α-Bi2Te3, Si-for-Te substitution, Wyckoff 6c, local environment 3 × Bi and 2 × Te, avg. neighbor distance 3.36 Å by r2SCAN+rVV10 → Bader charge of the Si atom (defect charge +4) 0.46 e, Bader charge of the Si atom (defect charge 0) -0.04 e, Bader charge of the Si atom (defect charge -2) -0.18 e
polar orthorhombic (Pca21) ZrO2 with N on 3.12% of the anion sites and compensating vacancies on 1.56% of the O sites, (111) film, +2% biaxial, Zr32O61N2 cell, coherent reversal (tetragonal pathway) by r2SCAN+rVV10 (remark: the tetragonal structure is distorted) → mean travel of the anions relative to the cations 0.481 Å, effective charge of an anion over its travel -1.98 e
gaseous Pd(OH)(Me-amd)⁺, doublet, cation of: (N,N'-dimethylacetamidinato)(hydroxo)palladium by ωB97M-V//ωB97X-D3(BJ) → electronic energy of the quartet relative to the doublet 0.52 eV
bixbyite In2O3, pair made of a Zn-for-In substitution and a Ga-for-In substitution, charge 0, spin 1/2, on the In site with 6 O at a mean 2.18 Å and the In site with 6 O at a mean 2.19 Å, about C1 symmetry, nucleus: Zn with 5 O at 2.00 to 2.30 Å, part of the defect, 2.66 Å from the atom with the most spin by HSE (remark: a lower, rearranged state exists; the isotropic part lacks core polarization) → isotropic ⁶⁷Zn hyperfine coupling a -16.7 MHz, axial ⁶⁷Zn hyperfine coupling b (A∥ = a + 2b) 1.14 MHz
amorphous indium gallium zinc oxide with an atomic ratio of In:Ga:Zn = 4:1:1, Zn atom (bonded to 4 O at 1.86 to 2.06 Å), defect-free, melt-quenched sample 7 by r²SCAN (remark: such values missed their lab check; a learned potential made the glass) → quadrupole coupling C_Q of ⁶⁷Zn -23.2 MHz, field-gradient asymmetry η 0.79
ferroelectric LiNbO3 (R3c), Gd on Li's site by r²SCAN → Bader charge of the Gd atom (defect charge +2) 2.18 e
hydrolytic cleavage of the tin–oxygen bond of the SnO2 model compound Sn(OH)2F-OSn(OH)3 by H3O⁺ in aqueous acid, reactants plus 3 explicit H2O, etchant conc. 1 M, hydrolysis route by ωB97M-V/C-PCM//B3LYP-D4 (remark: this method missed its lab check; includes the metal's uptake of water; the metal may hold too few waters; forms with a further bridge, which can be much lower, were left out) → Gibbs energy of the reactant complex relative to the separated reactants (25 °C) -119.5 kJ/mol, Gibbs energy of the transition state relative to the separated reactants (Sn-O breaks, 25 °C) -66.6 kJ/mol
Ge/1T-HfS2 monolayer (single adatom) by rev-vdW-DF2 (remark: not checked against measurements) → adsorption energy from the free atom (negative if bound) -2.409 eV